DFT results

| compound | symmetry | system | theory | lowest optical phonon at the zone centre (negative if imaginary) [cm⁻¹] |
|---|---|---|---|---|
| trigonal Al2WO6 | #162 | - | PET-OMat-S (machine-learned potential) | 261.7 |
| tetragonal Mg3BN3 | #123 | - | LDA | 147.4 |
| orthorhombic AlBNP | #25 | - | r2SCAN | 274.3 |
| rhombohedral Ga4BP5 | #160 | - | r2SCAN | 65.02 |
| Si2S3O | C2 | +2% biaxial strain in the (010) plane | HSE12s | 98.81 |
| Na2AgCl3 | Immm | -1% biaxial strain in the (001) plane | PBEsol+D3(BJ) | 52.03 |
| orthorhombic ScGaAl3As5 | #44 | - | PBEsol | 37.09 |
| monoclinic BaGeAs2O8 | #12 | +0.5% equibiaxial strain in (001) | HSE06 | 52.57 |
| monoclinic Y2C3N6 | #12 | -1.5% equibiaxial strain in (001) | r2SCAN | 114.3 |
| hexagonal Sc3Si | #194 | - | PBEsol | 81.59 |
| CuIn | P63/mmc | -3% uniaxial strain along [1-100] | r2SCAN | 106.8 |
| cubic CoPt3 | #221 | +1.2% [110]/[001] shear strain | r2SCAN | 112.5 |